DFT results

Compound	Symmetry	System	Method	Remark	Result
monoclinic HfO<sub>2</sub>	-	sulfur substitutional on oxygen next to a fluorine substitutional on oxygen, defect charge -1, O site with CN = 3, host d(O–Hf) = 2.04–2.14 Å	r2SCAN meta-GGA	such values missed their lab check	initial-state O 1s BE shift vs. pristine bulk (one atom, 2.4 Å from defect center) 0.02 eV; initial-state O 1s BE shift vs. pristine bulk (one atom, 3.1 Å from defect center) 0.02 eV; initial-state O 1s BE shift vs. pristine bulk (one atom, 3.2 Å from defect center) -0.41 eV; initial-state O 1s BE shift vs. pristine bulk (one atom, 3.3 Å from defect center) -0.40 eV; initial-state O 1s BE shift vs. pristine bulk (one atom, 3.4 Å from defect center) 0.08 eV; initial-state O 1s BE shift vs. pristine bulk (one atom, 3.7 Å from defect center) 0.02 eV
ordered Hf<sub>0.5</sub>Zr<sub>0.5</sub>O<sub>2</sub>	Pc	titanium substitutional on hafnium next to a nitrogen substitutional on oxygen, polar o-phase, (001) planes stacked Hf/Zr/Hf/Zr, q = -1, O site with 2 × d(Hf–O) of 2.12–2.24 Å and 2 × d(Zr–O) of 2.15–2.26 Å	r2SCAN meta-GGA	such values missed their lab check	O 1s binding energy shift from the defect-free crystal in the initial-state approximation, for one atom 3.3 Å from the defect centre (lower value of 2 site types at this distance) -0.19 eV; initial-state chemical shift of the oxygen 1s binding energy, referenced to the perfect lattice, for the atom with the higher value of 2 distinct kinds lying 3.3 Å from the centre of the defect -0.10 eV; initial-state O 1s BE shift vs. pristine bulk (one atom, 3.4 Å from defect center) -0.16 eV; initial-state O 1s BE shift vs. pristine bulk (one atom, 3.5 Å from defect center) -0.16 eV; initial-state O 1s BE shift vs. pristine bulk (one atom, 4.9 Å from defect center) -0.21 eV
hexagonal La<sub>2</sub>O<sub>3</sub>	P-3m1	copper substitutional on lanthanum, in the q = -2 charge state	r2SCAN meta-GGA	such values missed their lab check	initial-state contribution to the O 1s XPS binding-energy shift from the pristine crystal, averaged over 2 atoms 2.0 Å from the defect centre 0.21 eV; initial-state O 1s BE shift vs. pristine bulk (one atom, 2.8 Å from defect center) -0.36 eV; initial-state O 1s BE shift vs. pristine bulk (one atom, 2.9 Å from defect center) -0.52 eV; initial-state O 1s BE shift vs. pristine bulk (one atom, 3.2 Å from defect center) -0.44 eV; initial-state contribution to the O 1s XPS binding-energy shift from the pristine crystal, averaged over 2 atoms 3.4 Å from the defect centre -0.48 eV; initial-state O 1s BE shift vs. pristine bulk (one atom, 3.9 Å from defect center) -0.17 eV
beta-Ga<sub>2</sub>O<sub>3</sub>	-	native gallium interstitial next to a calcium substitutional on gallium, +2 charge state, on two gallium sites, the first with 4 oxygen neighbors at 1.84–1.87 Å, the second with 6 at 1.94–2.07 Å	r2SCAN meta-GGA	such values missed their lab check	initial-state O 1s BE shift vs. pristine bulk (one atom, 0.9 Å from defect center) 1.30 eV; O 1s binding energy shift from the defect-free crystal in the initial-state approximation, for one atom 2.4 Å from the defect centre (lower value of 2 site types at this distance) 0.89 eV; average initial-state O 1s core-level shift (CLS, binding-energy scale) from pristine bulk for 2 atoms in the shell 2.4 Å from the defect center, higher in value of the shell's 2 environments 1.29 eV; initial-state contribution to the O 1s XPS binding-energy shift from the pristine crystal, averaged over 2 atoms 2.7 Å from the defect centre 0.51 eV; oxygen 1s initial-state chemical shift in binding energy, referenced to the perfect lattice and averaged over the 2 atoms in the lower-valued of 2 distinct sets lying 3.3 Å from the centre of the defect 0.30 eV; initial-state chemical shift of the oxygen 1s binding energy, referenced to the perfect lattice, for the atom with the higher value of 2 distinct kinds lying 3.3 Å from the centre of the defect 1.19 eV
α-Al<sub>2</sub>O<sub>3</sub>	R-3c	lanthanum substitutional on aluminum next to a carbon substitutional on aluminum, in the q = +1 charge state	r2SCAN meta-GGA	such values missed their lab check	initial-state O 1s BE shift vs. pristine bulk (one atom, 2.9 Å from defect center) -0.23 eV; initial-state O 1s BE shift vs. pristine bulk (one atom, 3.0 Å from defect center) 0.09 eV; O 1s binding energy shift from the defect-free crystal in the initial-state approximation, for one atom 3.2 Å from the defect centre (lower value of 2 site types at this distance) -1.10 eV; initial-state chemical shift of the oxygen 1s binding energy, referenced to the perfect lattice, for the atom with the higher value of 2 distinct kinds lying 3.2 Å from the centre of the defect 0.46 eV; initial-state O 1s BE shift vs. pristine bulk (one atom, 3.5 Å from defect center) 0.14 eV; initial-state O 1s BE shift vs. pristine bulk (one atom, 3.6 Å from defect center) -0.22 eV
monoclinic ZrO<sub>2</sub>	-	niobium substitutional on zirconium next to a carbon substitutional on oxygen, defect charge -1, O site with CN = 4, host d(O–Zr) = 2.15–2.27 Å	r2SCAN meta-GGA	such values missed their lab check	initial-state ΔBE(O 1s) w.r.t. perfect crystal (one atom at r = 2.3 Å from defect center, 3rd highest value of 3 site types at this r) -0.19 eV; initial-state O 1s core-level shift (ΔBE) from pristine bulk for one atom in the shell 2.3 Å from the defect center, ranked 2nd of the shell's 3 site classes by decreasing value -0.12 eV; initial-state ΔE<sub>B</sub>(O 1s), defective minus perfect crystal, for a single atom 2.3 Å from the defect centre (highest signed value of 3 site types there) -0.02 eV; initial-state O 1s BE shift vs. pristine bulk (one atom, 2.6 Å from defect center) 0.01 eV; initial-state O 1s BE shift vs. pristine bulk (one atom, 2.7 Å from defect center) -0.10 eV; O 1s binding energy shift from the defect-free crystal in the initial-state approximation, for one atom 3.2 Å from the defect centre (lower value of 2 site types at this distance) -0.25 eV
cubic Y<sub>2</sub>O<sub>3</sub>	Ia-3	native oxygen interstitial next to a hafnium substitutional on yttrium, defect charge +1, Y site with CN = 6, host d(Y–O) = 2.25–2.33 Å	r2SCAN meta-GGA	such values missed their lab check	initial-state O 1s BE shift vs. pristine bulk (one atom, 3.1 Å from defect center) 0.68 eV; initial-state O 1s BE shift vs. pristine bulk (one atom, 3.5 Å from defect center) 0.23 eV; initial-state O 1s BE shift vs. pristine bulk (one atom, 3.8 Å from defect center) 0.25 eV; initial-state O 1s BE shift vs. pristine bulk (one atom, 3.9 Å from defect center) 0.23 eV; initial-state O 1s BE shift vs. pristine bulk (one atom, 4.1 Å from defect center) 0.39 eV